Calculated properties

otherwise H-covered 3C-SiC(001)-2×1, reaction SiH2Cl2(g) → SiHCl2* + H* (dissociative adsorption) at the two atoms of one dimer (bare Si and bare Si), 1.52 nm² cell by r2SCAN+rVV10 => zero-point energy correction to the activation energy from the adsorbed state -0.01 eV, ΔZPE of the transition state relative to the separated reactants 0.01 eV, ZPE contribution to the adsorption energy of the precursor state before reaction 0.02 eV, zero-point vibrational energy (ZPVE) correction to the reaction energy of the product relative to the separated reactants 0.07 eV
amorphous indium gallium zinc oxide with an atomic ratio of In:Ga:Zn = 2:3:1, O atom (bonded to 3 In and 1 Zn at 2.01 to 2.17 Å), defect-free, quenched sample 5 by r2SCAN with semicore states (remark: such values missed their lab check; a learned potential made the glass) => ¹⁷O quadrupolar coupling constant C_Q 0.90 MHz
GaN (gallium nitride), Al substitutional on Ga paired with a Be substitutional on Ga, charge 0, spin 1/2, about Cs symmetry, nucleus: Ga with 4 N at 1.93 to 1.95 Å, 1.94 Å from the atom with the most spin, mean of 2 alike by PBEsol on HSE06 geometries (remark: the isotropic part lacks core polarization) => ⁶⁹Ga isotropic hyperfine coupling -72.1 MHz, dipolar hyperfine coupling T(⁶⁹Ga) (A∥ = A_iso + 2T) -1.31 MHz
SiH3CH3 adsorbed on Ni/Si-terminated NiSi(111) precovered with 1.9 dmap per nm², 1.54 nm² cell, dmap: 1-dimethylamino-2-propoxide by rev-vdW-DF2 (remark: this method missed its lab check on clean surfaces; an adsorbed state may be short-lived; the layer has a lower arrangement that the search missed; the clean surface's cell may differ in width) => adsorption energy difference from the bare surface (positive if weaker) 0.08 eV
the aqueous cleavage of the Ge-O bond of Ge(OGeH3)2(OH)-OGeH3 (a cluster model of GeO2) by HF2⁻, 3 further explicit waters, etchant at 1 mol/L, associative path by LC-ωPBE-D3(BJ)/SMD//B3LYP-D4 (remark: this method missed its lab check; the vibrations don't confirm a saddle) => ΔG of TS2 vs. separated reactants (H transfer, 25 °C) 28.7 kJ/mol
Ni (nickel) [Fm-3m, no. 225], Ta on Ni's site at the 1/2⟨110⟩ edge dislocation, Burgers vector 1/2⟨110⟩, line along ⟨112⟩, glide plane (111), one defect per 8.7 Å of line by RPBE => shortest interatomic distance to Ta in the bulk crystal 2.55 Å, q_Löwdin(Ta), bulk -0.16 e, Hirshfeld magnetic moment of Ta in the bulk 0.19 μ_B
the gas-phase dissociative electron attachment e⁻ + V(NtBu)Br3 → VBr3⁻ + NtBu by ωB97M-V//ωB97X-D3(BJ) (remark: not checked against measurements; far from the other functionals; the double hybrid and the other functionals disagree) => thermochemical threshold at 0 K 0.17 eV
wurtzite GaN co-doped with Sr (4.17% of cation sites) and Ge (4.17% of cation sites), stress-free, one quasi-random Ga44Sr2Ge2N48 cell by LDA (remark: not checked against measurements) => open-circuit longitudinal sound velocity along the c axis 7.80 km/s
the aqueous cleavage of the B-O bond of BF2-OSi(OH)3 (a cluster model of borosilicate glass) by HF2⁻ with NH4⁺, 3 further explicit waters, etchant at 1 mol/L, its parts already together, associative path by r2SCAN-D4/SMD//B3LYP-D4 (remark: this method missed its lab check) => ΔG_RC relative to isolated reactants (T = 25 °C) 1.6 kJ/mol, G_rel of the 1st intermediate (adduct, T = 25 °C, referenced to separated reactants) -69.0 kJ/mol, ΔG of TS2 vs. separated reactants (H transfer, 25 °C) -7.5 kJ/mol, Gibbs energy ΔG of the 2nd intermediate (addition complex) relative to the infinitely separated reactants at 25 °C -34.4 kJ/mol, ΔG_PC relative to isolated reactants (T = 25 °C) -77.1 kJ/mol
substrate-free HfO2 film 8 cation layers thick, cut parallel to the (210) plane of the antipolar Pbca crystal, indexed on a 10.0 × 5.2 × 5.0 Å cell, with 6 H2O taken up on each face per 73 Å² cell by r2SCAN+rVV10 (remark: not checked against measurements) => vertical distance from cation layer 1 to cation layer 2, counted from the surface and averaged over the upper and lower faces 1.587 Å, vertical distance from cation layer 2 to cation layer 3, counted from the surface and averaged over the upper and lower faces 2.027 Å, vertical distance from cation layer 3 to cation layer 4, counted from the surface and averaged over the upper and lower faces 1.571 Å, vertical distance from cation layer 4 to cation layer 5, counted from the surface and averaged over the upper and lower faces 2.044 Å
B/P co-doped amorphous silica (3 B and 2 P per 14 Si, Si28B6P4O75 supercell), reaction B-O + HBr → B-Br + H-O of one molecule with one B-O bond, at one 1.35 Å bond picked for a low product, with the attacked B bonded to 3 O, and the leaving O to 1 B and 1 Si at an angle of 134° to the bond by PBE0-D3(BJ) on r2SCAN+rVV10 geometries (remark: the glass is a bond-switching model; the attacked bond doesn't fully break) => calculated E_g (Γ point, TS) 6.17 eV, calculated product-state energy gap of the cell at the Gamma point 6.84 eV
amorphous GaZnO_x (Ga/Zn = 1/5), O atom (neighbours Ga at 1.88 Å (which has 4 O), Zn at 1.99 Å (4 O), Zn at 2.00 Å (4 O), Zn at 2.08 Å (5 O)), defect-free, quenched sample 5, 1 eV broadening, energy scale calibrated to ZnO's measured peak by LAK with a full core hole on r2SCAN geometries (remark: not checked against measurements; a learned potential made the glass) => X-ray absorption cross-section σ at O K-edge peak 1 of 3 1.20 Mb, σ_peak (O K-edge, 2nd of 3 peaks) 1.07 Mb, O K-edge NEXAFS cross section at the 3rd of 3 maxima 0.45 Mb
Mg-segregated Mo(110)/Ti(0001) coincidence interface, substituting on the most open Mo site, one solute atom per 1.05 nm², matched at 15:14 surface cells, rotated by 0.4°, Ti strained by 1.4% and -0.6% by r²SCAN (remark: not checked against measurements; an idealized interface, with no sites tried inside the Ti; the partner has distorted; a lower, rearranged form isn't counted) => energy of the segregated solute minus that of the solute on a substitutional site in bulk Mo 0.05 eV
gaseous ScCl2(OEt), name: dichloro(ethoxo)scandium by binary-encounter-Bethe (BEB) theory on G0W0 levels//ωB97X-D3(BJ) (remark: not checked against measurements) => 12 eV total electron ionisation (EI) cross-section 0.266 Å², 15 eV total electron ionisation (EI) cross-section 2.55 Å², 20 eV total electron ionisation (EI) cross-section 6.69 Å², 30 eV total electron ionisation (EI) cross-section 12.3 Å², 50 eV total electron ionisation (EI) cross-section 16.9 Å², 70 eV total electron ionisation (EI) cross-section 17.8 Å²
wurtzite GaN co-doped with Sr (25% of cation sites) and Ti (25% of cation sites), stress-free, one quasi-random Ga24Sr12Ti12N48 cell by HSE (remark: not checked against measurements) => open-circuit longitudinal sound velocity along the c axis 6.43 km/s
cubic yttria [Ia-3, no. 206], Al substitutional on Y paired with an O self-interstitial, charge 0, C1 symmetry, local vibrational mode: the 2nd highest of 2, mainly a stretch of O-Al by r²SCAN (remark: may lie within the host's longitudinal optical band) => normalized kinetic energy distribution (KED) weight in the mode for a neighboring O atom 1.84 Å away from the defect's Al 0.49, mode kinetic energy fraction on the defect Al 0.17